DFT results

PdSn4 (space group C2/m), Pb substituting for Sn (site 3 of 3), substituted fraction x = 1/24 by HSE06 → ΔE_sub 0.09 eV
MgScGa (space group F-43m) by N12-SX (remark: doubtful: the gap is so narrow that the bands may be crossed or inverted) → theoretical band gap 0.02 eV
TiPd2Zn3 (space group P4mm), Al substituting for Zn (next to 5 Pd, 1 Ti and 8 Zn), substituted fraction x = 1/12 by PBEsol → average DOS within approximately ±0.4 eV of the Fermi level 0.567 states/eV per atom, spin polarization ratio near the Fermi energy 1.62 %, maximum spin magnetic moment on a single atom 0.331 μ_B
(100)-oriented Ir2Si surface (space group Pnma), thickness t = 13.1 Å by HSEsol → average DOS within approximately ±0.2 eV of the Fermi level 0.375 states/eV per atom
(10-10)-oriented TiNbMo4Ru2 surface (space group R-3m), thickness t = 3.8 Å by HSE12s → work function Φ 3.86 eV
MgAg3, slab model of the (0001) surface, t ≈ 7 Å, outermost Ag atoms replaced with Cu by BLYP (remark: doubtful) → average DOS within approximately ±0.2 eV of the Fermi level 0.514 states/eV per atom
MnFe2Ni3 (space group C2/m) by MEAM (force field) → volume 11.5 Å³/atom
L12 MnNi3 (space group Pm-3m), Ga substituting for Ni, 1 in 24 by TM (remark: doubtful) → net μ_spin per cell 39.61 μ_B
Ba2SrPbSe4 (space group P2/m), neutral Ba monovacancy (site 2 of 2), periodic cell with 32 atoms by HSE06 → theoretical largest Eg near the Fermi energy 2.510 eV, theoretical ε(lowest unoccupied) − ε(highest occupied) 0.000 eV, net μ_spin per cell 2 μ_B, maximum spin magnetic moment on a single atom 0.233 μ_B
Rb2CaZn2SeS3 (space group Cm) by HSE06 → effective mass of electrons 0.28 m0
NdIrInAl4 (space group P4/mmm) by PBEsol → cell length a 4.371 Å, lattice parameter c 6.989 Å, theoretical density 6.954 g/cm^3, mean NN distance 2.706 Å, mean bond length at the Al site for 3-fold coordination 2.588 Å
Fe2NiGa (space group I4/mmm) by HSE06 → theoretical band gap 0.00 eV